First-principles data

Within r2SCAN+rVV10, Ag2 Se4 Tl2 Zr1 in C2/m, #12 is found to have a ΔH_f of -0.73 eV/atom.

Nb2 Ta1 W1 in P2/m, #10 was studied in r2SCAN, where its ħω_p equals 7.32 eV, its root mean square (RMS) electron velocity on the Fermi surface equals 5.90 ×10⁵ m/s, its product of electrical resistivity ρ and carrier mean free path λ equals 5.88 ×10⁻¹⁶ Ω m², its lowest Drude plasma frequency equals 6.81 eV, its highest plasma frequency ω_p in any direction equals 8.16 eV and its resistivity–mean free path product along the best axis equals 4.77 ×10⁻¹⁶ Ω m².

Within r2SCAN+rVV10, C10H16CoN2O4S4 in P21/c, #14 is found to have an electric field gradient V_zz at N of -6.91 ×10²¹ V/m², an EFG asymmetry parameter η at the N site of 0.86, a magnitude of e²qQ/h at the N site of 3.42 MHz, a highest zero-field quadrupole resonance frequency of the N nuclei of 3.30 MHz, an electric field gradient V_zz at Co of -14.5 ×10²¹ V/m² and an EFG asymmetry parameter η at the Co site of 0.65.

Within r2SCAN shifted to the HSE06 gap, Cr2 Mg1 O8 Ra1 in P-3m1, #164 is found to have a refractive index n (λ → ∞) of 1.95, a high-frequency dielectric constant of 3.81, an optical constant n at 589 nm of 2.02, a birefringence Δn at long wavelengths of 0.027, a birefringence Δn at 589 nm of 0.036 and an Abbe's number of 18.

Li1 Np3 Rb3 S8 in R-3m, #166 was studied in HSE06, where its theoretical minimum vertical gap between the valence and conduction bands equals 2.31 eV.

Within r2SCAN shifted to the HSE06 gap, orthorhombic YP5O14 is found to have a direct absorption edge (α = 1 μm⁻¹) of 8.27 eV, a theoretical excess of the optical onset over the energy gap of 0.58 eV, a direct absorption edge (α = 10 μm⁻¹) of 8.76 eV, a direct absorption coefficient at 589 nm of 0.00 per μm and a theoretical maximum power conversion efficiency of a 0.5 μm thick solar cell from direct absorption of 0.0 %.

Within r2SCAN, Mg2 Pd3 Sc3 in P63/mcm, #193 is found to have a position of the reflectivity dip of 410 nm and a reflectance at the local minimum of the reflection spectrum of 40 %.

Fe1 Pd1 Ti2 in P4/mmm, #123 was studied in r2SCAN, where its ratio of absorption cross-section to particle volume for a small sphere suspended in water at wavelengths of 400 to 700 nm equals 14 μm²/μm³ and its ratio of absorption cross-section to particle volume for a small sphere suspended in water at wavelengths of 700 to 1350 nm equals 6.1 μm²/μm³.

Au1 Pd1 Y2 in P4/mmm, #123 was studied in r2SCAN, where its spectral reflectance R(λ) at 450 nm equals 26 %, its spectral reflectance R(λ) at 550 nm equals 45 %, its spectral reflectance R(λ) at 633 nm equals 48 % and its spectral reflectance R(λ) at 650 nm equals 51 %.

Bi1 Fe1 O3 in R-3c, #167 was studied in r2SCAN+U, where its average net Bader charge per Bi atom equals 1.96 e, its average net Bader charge per Fe atom equals 1.91 e and its average net Bader charge per O atom equals -1.29 e.

Within r2SCAN, SrCaSi2 in Pmc21 is found to have a mean ε2 over 800–2500 nm (interband only, no Drude term) of 9.5.

Within r2SCAN, B4 Mo2 V1 in Immm, #71 is found to have an electric field gradient V_zz at V of 1.61 ×10²¹ V/m², an EFG asymmetry parameter η at the V site of 0.68, a magnitude of e²qQ/h at the V site of 2.03 MHz, a highest zero-field quadrupole resonance frequency of the V nuclei of 0.413 MHz, an electric field gradient V_zz at Mo of -2.97 ×10²¹ V/m² and an EFG asymmetry parameter η at the Mo site of 0.04.

GaWMoO6 in Pc was studied in r2SCAN+U, where its bulk modulus equals 241 GPa.

Within r2SCAN+U+rVV10, Ag1 I3 V1 in R-3, #148 is found to have a V local moment of 2.70 μ_B.

Within r2SCAN, Ag5 Mg1 S4 in Immm, #71 is found to have a n(Ag 4d) per atom summed over filled states of 9.8, an E_F-referenced center of mass of the occupied Ag 4d partial DOS of -3.89 eV, a n(S 3p) per atom summed over filled states of 5.0 and an E_F-referenced center of mass of the occupied S 3p partial DOS of -3.10 eV.

The 119Sn Mössbauer parameters of P1 Pd5 Sn1 in P4/mmm, #123 was studied in r2SCAN, where its Sn isomer shift relative to CaSnO3 or SnO2 equals 1.58 mm/s, its electric quadrupole splitting at the tin nucleus equals -0.24 mm/s, its electric field gradient V_zz at Sn equals 2.86 ×10²¹ V/m² and its EFG asymmetry parameter η at the Sn site equals 0.00.

Cu1 Li1 S4 U1 in Imm2, #44 was studied in r2SCAN, where its electron band mass equals 4.90 m_0.

Within HSE06, C6H4BrHgNO2 in C2/c, #15 is found to have a theoretical band-gap energy of 4.07 eV.

Ni1 O10 Se2 V2 in P-1, #2 was studied in HSE06, where its theoretical band-gap energy equals 3.22 eV.

Within r2SCAN, Au2ZrGa in I4/mmm is found to have a magnitude of e²qQ/h at the Ga site of 37.8 MHz and a highest zero-field quadrupole resonance frequency of the Ga nuclei of 18.9 MHz.

Within r2SCAN, C1 Fe2 Ge2 La2 in C2/m, #12 is found to have a mean Bader atomic volume of lanthanum of 21.9 Å3, a mean Bader atomic volume of iron of 13.8 Å3, a mean Bader atomic volume of germanium of 23.9 Å3 and a mean Bader atomic volume of carbon of 14.2 Å3.

Within r2SCAN+rVV10, Br1 N1 Pa1 in R-3m, #166 is found to have a n(Pa 6d) per atom summed over filled states of 1.9, a barycentre of the filled part of the Pa 6d band referenced to the valence band edge E_v of -4.67 eV, a n(Pa 5f) per atom summed over filled states of 1.6, a barycentre of the filled part of the Pa 5f band referenced to the valence band edge E_v of -2.21 eV, a n(N 2p) per atom summed over filled states of 3.7 and a barycentre of the filled part of the N 2p band referenced to the valence band edge E_v of -4.26 eV.

Within r2SCAN+rVV10, GaSn2Bi in R3m is found to have a ħω_p of 7.28 eV, a root mean square (RMS) electron velocity on the Fermi surface of 11.4 ×10⁵ m/s, a product of electrical resistivity ρ and carrier mean free path λ of 11.0 ×10⁻¹⁶ Ω m², a lowest Drude plasma frequency of 6.24 eV, a highest plasma frequency ω_p in any direction of 9.01 eV and a resistivity–mean free path product along the best axis of 7.60 ×10⁻¹⁶ Ω m².

Within r2SCAN+rVV10, C16H12CoN2O6 in P21/c, #14 is found to have a Co local moment of 2.57 μ_B.